First-principles data

crystal  system  theory  remark  result
dissociation of adsorbed Ru(CH2CHCHCH2)(CO)3 into adsorbed Ru(CH2CHCHCH)(CO)3 and H on Ru(0001)  -  optB88-vdW//rev-vdW-DF2  the same calculation in rev-vdW-DF2 missed its lab check; a ligand is bound by another atom than usual  reaction barrier measured from the adsorbed reactant 0.34 eV
MoO2Cl2* dissociation to MoO2Cl* + Cl* on CH3/Mo(110) with 3.6 CH3 species/nm²  in-plane cell area 1.12 nm²  r2SCAN+rVV10//rev-vdW-DF2  the same calculation in rev-vdW-DF2 missed its lab check on clean surfaces' barriers  reaction barrier measured from the adsorbed reactant 0.54 eV
elementary step SiHN(CH3)2* → SiN(CH3)2* + H* at the Co/Si-terminated (110) surface of CoSi2  -  rev-vdW-DF2  this method missed its lab check  reaction barrier measured from the adsorbed reactant 0.18 eV
fragmentation of adsorbed AlH(CH3) into AlH and CH3 adspecies on Al-terminated NiAl(100)  -  RPBE//rev-vdW-DF2  -  reaction barrier measured from the adsorbed reactant 0.88 eV
elementary step *Al(N(CH3)2)(Me-amd) → *Al(N(CH3)2) + *Me-amd on the Al/Ru termination of RuAl(110)  Me-amd: N,N'-dimethylacetamidinate  r2SCAN+rVV10//rev-vdW-DF2  the same calculation in rev-vdW-DF2 missed its lab check; the slab's lower magnetic state isn't used  reaction barrier measured from the adsorbed reactant 0.60 eV
elementary step Ir(hfac)(CO)2* → Ir(CF3C(O)CC(CF3)O)(CO)2* + H* on CO-precovered Ir(111) (5.6 CO/nm²)  1.61 nm² cell, hfac: hexafluoroacetylacetonate  rev-vdW-DF2  this method missed its lab check on clean surfaces' barriers  reaction barrier measured from the adsorbed reactant 0.76 eV; ETS relative to the gas-phase reactant -0.76 eV
Rh(acac)3* → Rh(acac)2* + acac* on O-precovered Rh(211) (5.6 O/nm²)  1.78 nm² cell, acac: acetylacetonate  RPBE//rev-vdW-DF2  DFT didn't follow the whole path; the reactant is unbound in this method, so this means little  reaction barrier measured from the adsorbed reactant 1.52 eV
reaction Cu(P(CH3)3)(Cp)* → Cu(cyclo[CCHCHCHCH])(P(CH3)3)* + H* on Al-terminated θ-CuAl2(001) precovered with 21.9 Cu per nm²  in-plane cell area 1.83 nm²  rev-vdW-DF2  this method missed its lab check on clean surfaces' barriers; an adsorbate's ring lies on the surface, and has nearly left its metal; it may split as it lands; the layer has a lower arrangement that the search missed; the surface itself rearranges; the layer is metastable  reaction barrier measured from the adsorbed reactant 1.31 eV
reaction Hf(N(CH3)2)3(NH3)* → Hf(N(CH3)2)3(NH2)* + H* on Hf/N-terminated HfN(100)  -  rev-vdW-DF2  this method missed its lab check; the barrier may be too low, as DFT didn't follow the whole path  reaction barrier measured from the adsorbed reactant 0.31 eV
reaction Ir(PF3)* → Ir* + PF3* on Si-terminated IrSi(011) (axes b < a < c) precovered with 10.2 P per nm²  in-plane cell area 1.57 nm²  RPBE//rev-vdW-DF2  the top lies below the separated reactants or products  reaction barrier measured from the adsorbed reactant 1.41 eV; TS energy shift, covered minus clean surface, gas-referenced -0.84 eV
dissociation of adsorbed Si2H6 into adsorbed SiH3SiH2 and H on Ni/Si-terminated NiSi(111) with 6.9 preadsorbed Cl atoms per nm²  in-plane cell area 1.16 nm²  optB88-vdW//rev-vdW-DF2  the same calculation in rev-vdW-DF2 missed its lab check on clean surfaces' barriers; the surface itself rearranges  reaction barrier measured from the adsorbed reactant 0.47 eV
the reaction MoCl5* → MoCl4* + Cl* on Mo/Si-terminated tetragonal MoSi2(110)  -  r2SCAN+rVV10//rev-vdW-DF2  the same calculation in rev-vdW-DF2 missed its lab check  reaction barrier measured from the adsorbed reactant 0.41 eV; ETS relative to the gas-phase reactant -5.63 eV
reaction Ni(acac)* → Ni(CH3C(O)CHC(CH2)O)* + H* on Al-terminated Ni2Al3(10-11)  acac: acetylacetonate  r2SCAN+rVV10//rev-vdW-DF2  the same calculation in rev-vdW-DF2 missed its lab check; the barrier may be too low, as DFT didn't follow the whole path  reaction barrier measured from the adsorbed reactant 0.29 eV
the reaction MoOI* → MoI* + O* on Si-terminated Mo5Si3(110)  -  optB88-vdW//rev-vdW-DF2  the same calculation in rev-vdW-DF2 missed its lab check  reaction barrier measured from the adsorbed reactant 0.50 eV